Simulation summary

We ran r²SCAN+rVV10 on Pb3I4Br2 in R-3m and found that its formation energy is -0.82 eV per atom.

When monoclinic Ir3 Mg6 Zn1 in C2/m, monoclinic is calculated with r²SCAN, the formation energy is -0.30 eV per atom.

We ran r²SCAN+rVV10 on monoclinic C12H14Cr2N2O7 in P2_1, monoclinic and found that its formation energy is -0.47 eV per atom.

We ran r²SCAN on monoclinic Nb1 O12 P2 S1 Y1 in Cc, monoclinic and found that its formation energy is -2.55 eV per atom.

When monoclinic Na1 Np1 O4 Rb2 in P2/m, monoclinic is calculated with r²SCAN+U, the formation energy is -2.43 eV per atom.

When orthorhombic B3 V1 in Amm2, orthorhombic is calculated with r²SCAN, the formation energy is -0.50 eV per atom.

When monoclinic Sb2 Se6 Tl3 Y1 in C2/m, monoclinic is calculated with r²SCAN+rVV10, the formation energy is -0.79 eV per atom.

We ran r²SCAN+rVV10 on monoclinic Cs1 Pb1 S2 Tl1 in C2/m, monoclinic and found that its formation energy is -0.76 eV per atom.

When tetragonal Fe5 Ir4 in I4/mmm, tetragonal is calculated with r²SCAN, the formation energy is -0.05 eV per atom.

When tetragonal Ag2 In1 Zn1 in P4/mmm, tetragonal is calculated with r²SCAN, the formation energy is 0.00 eV per atom.

We ran r²SCAN on tetragonal Pd6 Pt1 Zn2 in P4_2/mnm, tetragonal and found that its formation energy is -0.32 eV per atom.

We ran r²SCAN on Ru5PtAl6 in Immm and found that its formation energy is -0.84 eV per atom.